Calculated properties

r2SCAN gives B5OTi3V (Cmcm) (NSP calculation) a density of 4.98 g/cm3, an atomisation energy per atom of 6.62 eV per atom and a Fermi-level density of states of 0.231 per eV per atom.
r2SCAN gives IrK2O6Zr (Fm-3m) a density of 5.89 g/cm3, a signed distance to the hull of all other phases (positive above) of -39 meV/atom and an atomisation energy per atom of 5.22 eV per atom.
r2SCAN predicts that CoLa9 (P-3m1) has a density of 5.95 g/cm3, an atomisation energy per atom of 4.03 eV per atom and a Fermi-level density of states of 0.87 per eV per atom.
r2SCAN+D4 predicts that Cl3H2P (R-3) (NSP calculation) has a density of 1.89 g/cm3.
r2SCAN+rVV10 gives AcS3Y (Pnma) a density of 5.51 g/cm3, a signed distance to the hull of all other phases (positive above) of 15 meV/atom and an atomisation energy per atom of 5.98 eV per atom.
r2SCAN predicts that Cu2O5RbV (P4mm) has a density of 4.18 g/cm3, a signed distance to the hull of all other phases (positive above) of 125 meV/atom and an atomisation energy per atom of 4.67 eV per atom.
r2SCAN predicts that Ag3AsCl6 (P21) has a density of 4.02 g/cm3, a signed distance to the hull of all other phases (positive above) of 21 meV/atom and an atomisation energy per atom of 2.63 eV per atom.
r2SCAN gives MnO4P (Cmcm) a density of 3.85 g/cm3, an atomisation energy per atom of 5.27 eV per atom and a Fermi-level density of states of 0.02 per eV per atom. As measured, MnO4P (purpurite, Pnma) has a density of 3.4 g/cm³.
r2SCAN gives B2CCo3Mn3 (P-6) a density of 7.49 g/cm3, an atomisation energy per atom of 5.10 eV per atom and a Fermi-level density of states of 0.27 per eV per atom.
r2SCAN+rVV10 gives PdICl (P21/c) a density of 5.38 g/cm3, a signed distance to the hull of all other phases (positive above) of 26 meV/atom and an atomisation energy per atom of 2.87 eV per atom.
r2SCAN+rVV10 gives N3VZn2 (Cmc21) a density of 5.45 g/cm3, a signed distance to the hull of all other phases (positive above) of -113 meV/atom and an atomisation energy per atom of 4.42 eV per atom.
r2SCAN+U gives Ni2Co2O5 (C2/m) a density of 6.22 g/cm3 and a signed distance to the hull of all other phases (positive above) of 71 meV/atom.
r2SCAN+U predicts that Rb2LiFeF6 (P4/mmm) has a density of 3.95 g/cm3 and a signed distance to the hull of all other phases (positive above) of 82 meV/atom.
PBE predicts that ErMoB3 (P21/m) has a density of 8.44 g/cm3, a signed distance to the hull of all other phases (positive above) of 66 meV/atom and a Fermi-level density of states of 0.35 per eV per atom.
r2SCAN gives Ba3GeSi2O9 (P1) a density of 4.37 g/cm3, a signed distance to the hull of all other phases (positive above) of 34 meV/atom and an atomisation energy per atom of 5.95 eV per atom.
r2SCAN predicts that MgMnTe3V (P-6c2) has a density of 5.75 g/cm3, a signed distance to the hull of all other phases (positive above) of 45 meV/atom and an atomisation energy per atom of 3.45 eV per atom.